NbTa2Ti3C6 (space group C2/m, No. 12), (100) surface, d_slab = 4.7 Å by PBE → average nearest-neighbor distance ⟨dNN⟩ 2.147 angstrom, slab thickness between the outermost nuclei 3.153 angstrom, shortest interatomic distance d_min 2.089 angstrom
ordered Ga0.8Al0.2P (space group R3m, No. 160), (11-20) surface, d_slab = 7.6 Å by LDA → average nearest-neighbor distance ⟨dNN⟩ 2.315 angstrom, slab thickness between the outermost nuclei 6.213 angstrom, shortest interatomic distance d_min 2.301 angstrom
lautite (CuAsS) (space group Pnma, No. 62), (001) surface, d_slab = 8.1 Å by PBEsol → average nearest-neighbor distance ⟨dNN⟩ 2.206 angstrom, slab thickness between the outermost nuclei 6.982 angstrom, shortest interatomic distance d_min 2.128 angstrom
moganite (SiO2), (001) surface, d_slab = 3.4 Å by r2SCAN → average nearest-neighbor distance ⟨dNN⟩ 1.665 angstrom, slab thickness between the outermost nuclei 1.925 angstrom, shortest interatomic distance d_min 1.643 angstrom
Al2Ga3AsSb4 (space group Cm, No. 8), (010) surface, d_slab = 8.6 Å by PBEsol → average nearest-neighbor distance ⟨dNN⟩ 2.567 angstrom, slab thickness between the outermost nuclei 7.184 angstrom, shortest interatomic distance d_min 2.435 angstrom
corundum-type Ti2O3 (space group R-3c, No. 167), (0001) surface, d_slab = 4.6 Å by PBEsol → average nearest-neighbor distance ⟨dNN⟩ 1.870 angstrom, slab thickness between the outermost nuclei 2.743 angstrom, shortest interatomic distance d_min 1.834 angstrom
HfSnGe2 (space group R3m, No. 160), (11-20) surface, d_slab = 8.7 Å by PBE (remark: doubtful: the cells may differ in a second way, such as a distortion that only some of them made, so their differences needn't come from the stated change) → average nearest-neighbor distance ⟨dNN⟩ 2.744 angstrom, slab thickness between the outermost nuclei 5.391 angstrom, shortest interatomic distance d_min 2.639 angstrom
Nb3VN4 (space group P-6m2), (11-20) surface, 7.3 Å film by PBEsol → average nearest-neighbor distance ⟨dNN⟩ 2.046 angstrom, slab thickness between the outermost nuclei 5.892 angstrom, shortest interatomic distance d_min 1.891 angstrom